ZrCl, neutral chlorine on the zirconium site (Cl<sub>Zr</sub>) in a sheet, calculated in a cell of 36 atoms / vdW-DF2 / density of states within about 0.4 eV of the Fermi level: 0.494 states/eV per atom
MgCd<sub>2</sub>HgTe<sub>4</sub> in #160, (11-20) facet, 11.5 Å thick layer / r2SCAN meta-GGA / electron affinity: 3.97 eV
Ca<sub>2</sub>MgZnN in #123 / r2SCAN meta-GGA / density of states within about 0.4 eV of the Fermi level: 0.545 states/eV per atom
YSeO3F in P21/c, P substituting for O (3-fold site), 1 in 12 / evGW@r2SCAN / calculated widest gap near the Fermi level: 3.834 eV / calculated gap between filled and empty levels: 3.834 eV